{"compound": "SnGeSe2", "space_group": "P3m1", "system": "Bi substituting for Ge (site 2 of 3), 1 in 9", "method": "r2SCAN", "calculated energy of the lowest unoccupied state relative to the highest occupied state [eV]": 0.000}